Calculated properties

According to HSE06, neutral interstitial Ne in OsBaTeO₆ (P312, No. 149) (calculated in a cell of 27 atoms) (remark: doubtful) has a computed largest gap near E_F of 1.278 eV.
At the PBEsol level, neutral Sn on the Ge site in SnGe₂N₄ (I4̄2d, No. 122) (calculated in a cell of 28 atoms) shows a computed largest gap near E_F of 0.990 eV and a computed energy gap between occupied and unoccupied states of 0.990 eV.
Experimentally, undoped PbO (litharge (α, tetragonal), P4/nmm) has a band gap of 1.9 eV. According to HSE06, Ir at the Pb position in α-lead monoxide (P4/nmm, No. 129) (1 in every 16 substituted) has a computed largest gap near E_F of 1.264 eV, a computed energy gap between occupied and unoccupied states of 1.264 eV and a total magnetization of the cell of 1 μB.
According to r2SCAN, a neutral P vacancy in CrPO₅ (Cc, No. 9) (calculated in a cell of 28 atoms) (remark: doubtful) has a computed largest gap near E_F of 1.311 eV.
At the HSE06 level, Cd at the Al position in AlCuSTe (I2₁2₁2₁, No. 24) (1 in every 8 substituted) shows a computed largest gap near E_F of 1.517 eV and a computed energy gap between occupied and unoccupied states of 0.000 eV.
At the PBEsol level, a neutral O vacancy (next to 1 Al, 1 Ga and 2 Mg) in ordered MgGa₁.₅Al₀.₅O₄ (C2/m, No. 12) (calculated in a cell of 28 atoms) shows a computed largest gap near E_F of 1.648 eV and a computed energy gap between occupied and unoccupied states of 1.648 eV.
Experimentally, GaP0.5As0.5 (alloy, F-43m) has a band gap of 2.05 eV. According to r2SCANh, ordered GaP₀.₅As₀.₅ (Pm, No. 6) has a computed largest gap near E_F of 1.993 eV and a computed energy gap between occupied and unoccupied states of 1.993 eV.
At the DD-PBE0 level, rubidium hydrogen selenate (P1, No. 1) shows a computed largest gap near E_F of 8.845 eV and a computed energy gap between occupied and unoccupied states of 8.845 eV.
At the r2SCAN level, Al at the Zn position in ZnMg₂O₃ (P4₂/mmc, No. 131) (1 in every 8 substituted) shows a computed largest gap near E_F of 2.422 eV and a computed energy gap between occupied and unoccupied states of 0.000 eV.
According to HISS, LaNa₂KCl₆ (R3, No. 146) has a computed largest gap near E_F of 7.420 eV and a computed energy gap between occupied and unoccupied states of 7.420 eV.
At the SCAN+rVV10 level, ordered Ga₀.₆Al₀.₄P₀.₈Sb₀.₂ (Cm, No. 8) shows a computed largest gap near E_F of 1.000 eV and a computed energy gap between occupied and unoccupied states of 1.000 eV.
In experiments on undoped BaSnO3 (perovskite, Pm-3m), the band gap is 3.1 eV. At the HSE06 level, Cr at the Sn position in cubic barium tin oxide (1 in every 8 substituted) (remark: doubtful) shows a computed largest gap near E_F of 2.243 eV.
Measurements on undoped ZnSe0.5Te0.5 (alloy, F-43m) find a band gap of 2.12 eV. At the PBEsol level, a neutral Se vacancy (site 2 of 2) in ordered ZnSe₀.₅Te₀.₅ (Pmm2, No. 25) (calculated in a cell of 24 atoms) shows a computed largest gap near E_F of 0.843 eV and a computed energy gap between occupied and unoccupied states of 0.843 eV.
At the HSE06 level, In6AlSb7 (R3) shows a computed largest gap near E_F of 0.615 eV and a computed energy gap between occupied and unoccupied states of 0.615 eV.
At the RS-DDH level, ordered HfSnS₃.₅Se₀.₅ (P3m1, No. 156) shows a computed largest gap near E_F of 1.571 eV and a computed energy gap between occupied and unoccupied states of 1.571 eV.
At the WC level, neutral Ga on the P site in ordered Ga₀.₇₅Al₀.₂₅P₀.₂₅As₀.₇₅ (Pmm2, No. 25) (calculated in a cell of 32 atoms) shows a computed largest gap near E_F of 0.343 eV and a computed energy gap between occupied and unoccupied states of 0.000 eV.